DFT results

| compound | symmetry | case | theory | remark | result |
|---|---|---|---|---|---|
| hexacoordinate site on the (100) face of ScF3 | - | ligand transfer F* + SiCl4 → Cl* + SiFCl3, which hands Cl to a top Sc atom (originally bonded to 6 F), in-plane supercell area: 1.62 nm2 | RPBE//r2SCAN+rVV10 | r2SCAN+rVV10 missed its lab check on barriers; a more strongly bound state lies off this path | Ea,overall (largest rise from any state to a later one, incl. desorption) 1.17 eV |
| AlTi2C | P63/mmc | germanium diffusion by exchange with a vacancy, substitutional on the Al site, paired with V_Al | optB86b-vdW on r2SCAN geometries | the same calculation in r2SCAN missed its lab check; diffusion in real samples may be far faster | equilibrium-vacancy diffusion activation energy with μ_Al set to bulk Al 3.72 eV |
| CH3N(CH)CH3–H bond-breaking step CH3N(CH2)CH3* → CH3N(CH)CH3* + H* on Al-terminated D023-ZrAl3(110) | - | - | harmonic transition-state theory on RPBE//rev-vdW-DF2 | - | log10 of the forward rate coefficient in s⁻¹ at 200 °C -2.3; log10 of the forward rate coefficient in s⁻¹ at 300 °C 0.4; log10 of the forward rate coefficient in s⁻¹ at 400 °C 2.3; log10 of the reverse rate coefficient in s⁻¹ per surface site at 300 °C, for unit coverages of the reacting species 7.4 |
| O interstitial in the interfacial region of amorphous Al2O3 on the (-201) surface of β-Ga2O3 | - | 4.2 Å into the β-Ga2O3 from interface 1, bonded to 2 O at charge +2, bonded to 3 Ga at charge -2 | HSE06 | one site in one model; its depth differs with its charge | total spin magnetization in charge state +1 1 μB; nearest-neighbor distance of the O atom, to O, charge state +1 1.295 Å; IAO partial charge on O (charge state +1) -0.14 e; highest Hirshfeld atomic spin density, on O, q = +1 0.49 μB |
| monoclinic zirconium oxide | P21/c | silicon-chlorine pair (Si_Zr–Cl_O), charge +1, at a 3-fold site of O, C1 symmetry, atom: the defect's Si, with 5 O and 1 Cl as neighbours | PBEsol at r2SCAN's lattice | - | largest wavenumber from the one-atom partial Hessian (rest of the lattice frozen) 510 cm⁻¹ |
| gas-phase dissociative electron attachment e⁻ + RhCp(vtms)(CO) → Rh(vtms)(CO) + Cp⁻ | - | vtms: vinyltrimethylsilane | r2SCAN-D4//ωB97X-D3(BJ) | not checked against measurements | 0 K thermochemical threshold energy 1.78 eV |
| hafnium mononitride (HfN) | Fm-3m | substitutional iron on the hafnium site (Fe_Hf), element-rich limits at μi = μi(pure element) or where a vacancy formation energy reaches zero, other compounds neglected | RPBE on r2SCAN geometries | not checked against measurements | solution energy of Fe under Hf-rich conditions, relative to bulk Fe 2.43 eV; solution energy of Fe under N-rich conditions, relative to bulk Fe 1.66 eV |
| gaseous SbCl3(NHMe2) | - | name: trichloro(dimethylamine)antimony | ωB97M-V without VV10//ωB97X-D3(BJ) | not checked against measurements | electronic contribution to the mean static polarizability 18.5 Å3 |
| wurtzite aluminum nitride | P63mc | zinc-sulfur pair (Zn_Al–S_N), charge +1, spin 1/2, about Cs symmetry, nucleus: Al with 4 N at 1.87 to 1.91 Å, 1.91 Å from the atom with the most spin, mean of 2 alike | HSE06 | the isotropic part lacks core polarization | aluminum-27 A-tensor principal value closest to zero -22.4 MHz; intermediate-magnitude principal value of the ²⁷Al hyperfine tensor -25.5 MHz; aluminum-27 A-tensor principal value with the largest magnitude -26.3 MHz |
| reaction Rh(C2H4)2(acac)* → Rh(C2H4)2* + acac* on Rh(211) precovered with 11.2 H per nm² | - | 1.78 nm² cell, acac: acetylacetonate | optB88-vdW//rev-vdW-DF2 | the same calculation in rev-vdW-DF2 missed its lab check on clean surfaces' barriers | forward barrier Ea,fwd, referenced to the adsorbed reactant 0.46 eV; saddle-point energy with respect to the gaseous reactant -1.51 eV; transition-state energy relative to that on the clean surface, both referenced to the gas phase 0.89 eV |
| rs-Al0.75Sc0.25N with 2.08 cation% Zn and 2.08 cation% Hf | - | zero pressure, one Al34Sc12HfZnN48 SQS | r2SCAN+rVV10 | the same calculation in HSE06 missed its lab check | theoretical band gap Eg (counting any defect levels) 1.88 eV |
| fcc Cu(111)/B (12 atoms/nm²)/fcc Cu(111) interface | - | stacking from bottom to top, close-packed rows parallel, leads aligned | r2SCAN + Landauer transport | this method missed its lab check on sharp joins of pure metals; an idealized interface; a lower structure may exist | area-specific resistance 0.468 fΩ m²; average reflection probability R 34.3 %; Landauer G/A 0.7330 ×10¹⁵ S/m² |
| dimolybdenum carbide (Mo2C) | Pbcn | substitutional cadmium on the carbon site (Cd_C) | optB86b-vdW on r2SCAN geometries | not checked against measurements | solution energy of Cd relative to bulk Cd and diamond 7.75 eV |
| wurtzite Al0.67Sc0.33N(0001) capacitor with short-circuited Mo(110) electrodes | - | 8 cation planes thick, ordered alloy with zigzag chains of the rarer cation, bcc Mo strained to fit the film, abrupt single-domain model, with 1/3 N removed for each outermost cation at its top interface | r2SCAN+rVV10 | not checked against measurements | shift in the average of the top and bottom electron barriers on switching the polarization from down to up -0.09 eV; energy difference between polarization states (up minus down) 0.44 J/m2; first-order estimate of the voltage applied to the top electrode for equal stability of both polarities -0.20 V |
| aqueous conversion of [Ru(C10H13N2O8)(H2O)] (octahedral, doublet, ligand bound by 2 amine N and 3 carboxyl O, protonated at carboxyl O) to [Ru(C10H13N2O8)] (octahedral, doublet, ligand bound by 2 amine N and 4 carboxyl O, protonated at carboxyl O) | - | balanced by liquid water; ligand, in any protonation state: ethylenediaminetetraacetate | r2SCAN-D4/SMD//B3LYP-D4 with no outer waters | not checked against measurements | standard free energy change ΔG° at 25 °C 10.4 kJ/mol |
| a-GeSe2 | - | reaction Se-Se + H2 → Se-H + H-Se of one molecule with one Se-Se bond, d(Se–Se) = 2.35 Å for a single typical bond, attacked Se: 1 Se, 1 Ge, leaving Se: 1 Se, 1 Ge, 94° to the bond | rev-vdW-DF2 on r2SCAN+rVV10 geometries | the same calculation in r2SCAN+rVV10 missed its lab check on reaction energies; a learned potential made the glass | E(product) − E(empty glass) − E(free molecule) 0.00 eV |
| an adlayer of OH on Al/Cu-terminated η2-CuAl(001) (axes b < c < a) | - | 1.23 nm² cell | rev-vdW-DF2 | not checked against measurements; the surface itself rearranges; at best metastable in rev-vdW-DF2; lies above a mixture of thinner and denser layers in rev-vdW-DF2; may be far too high, as forms that rebuild the surface were set aside | mean reaction energy per adsorbate for forming the adlayer from H2O(g) and H2(g), at 8.1 nm⁻² -1.41 eV; mean reaction energy per adsorbate for forming the adlayer from H2O(g) and H2(g), at 12.2 nm⁻² -1.23 eV |
| dissociation of adsorbed SiHCl3 into adsorbed SiHCl2 and Cl on the I-covered, Si-terminated TaSi2(10-12) surface (6.5 I nm⁻²) | - | periodic surface cell of 1.53 square nanometres | r2SCAN+rVV10//rev-vdW-DF2 | not checked against measurements; the surface itself rearranges; an adsorbed state may be short-lived; the layer rearranges into a higher form than its reference, and a lower one may exist; the search may have missed a lower arrangement of the layer | reaction energy for separately adsorbed reactants and products 1.03 eV |
| niobium trialuminide (NbAl3) | I4/mmm | chlorine trapped by the niobium vacancy, relative to the defect-free crystal, Cl adjacent to 8 Al, HCl as Cl source and H2 as by-product, pure Nb as reservoir for the removed Nb | RPBE on rescaled r2SCAN geometries | not checked against measurements | energy of solution ΔE_sol (ZPE not included) 4.00 eV; energy of solution corrected for zero-point vibrations using r2SCAN frequencies 3.99 eV |
| reaction Cu(Me-amd)* → Cu* + Me-amd* on Al-terminated θ-CuAl2(001) precovered with 21.9 Cu per nm² | - | 1.46 nm² cell, Me-amd: N,N'-dimethylacetamidinate | RPBE//rev-vdW-DF2 | the layer has a lower arrangement that the search missed; the barrier may be too high, as the path starts above the reactants' lowest state; the surface itself rearranges; counts from the reactant's rearranged layer; the top may be too high, as its layer is in a higher form than the reactant's; the layer is metastable; the clean surface was searched harder than the layer; the clean surface's value is doubtful | transition-state energy relative to that on the clean surface, both referenced to the gas phase 0.95 eV |
| subsurface interstitial H under the Pt(111) surface | - | the most weakly bound atom of an adsorbed layer of 10.6 H atoms/nm² (5 per cell), with the others left on the surface, most stable site up to 2.15 Å deep | r2SCAN+rVV10 on rescaled rev-vdW-DF2 geometries | the same calculation in rev-vdW-DF2 missed its lab check on pure metals | energy relative to the H adatom 0.77 eV |
| hexagonal boron nitride | - | substitutional carbon on the nitrogen site (C_N), expt. lattice, Q = +1 | r2SCAN | such values missed their lab check, which had only other elements | initial-state chemical shift of the B 1s binding energy with respect to the defect-free host, averaged over 3 atoms located 1.5 Å from the center of the defect 0.24 eV; initial-state chemical shift of the B 1s binding energy with respect to the defect-free host, averaged over 3 atoms located 2.9 Å from the center of the defect 0.94 eV; initial-state chemical shift of the B 1s binding energy with respect to the defect-free host, averaged over 2 atoms located 3.3 Å from the center of the defect 0.65 eV |
| m-hafnium dioxide | - | sulfur-niobium pair (S_O–Nb_Hf), lowest-energy configuration for each charge state | r2SCAN | not checked against measurements | defect relaxation volume in charge state +1 at EF = E_VBM -0.3 Å3; relaxation volume in charge state +1 with the Fermi level at the conduction band minimum 0.6 Å3; gradient of formation energy against tensile biaxial strain, (001) plane, charge +1, p-type limit (EF at VBM) -187 meV/%; slope of defect formation energy vs. tensile strain, uniaxial stress along [100], charge +1, Fermi level at the valence band edge 44 meV/% |
| hydrogenated amorphous silicon-carbon alloy (a-SiC:H) with 42 at.% H (model composition Si40C44H60) | - | reaction Si-H + HBr → Si-Br + H2 of one molecule with one Si-H bond, attacked Si[1H, 1C, 2Si] on a typical 1.48 Å bond, leaving H[1Si] | PBE0-D3(BJ) on r2SCAN+rVV10 geometries | the glass is a bond-switching model; the molecule is no longer intact at the start | theoretical reactant-state energy gap of the cell at the Gamma point (molecule alongside) 4.16 eV |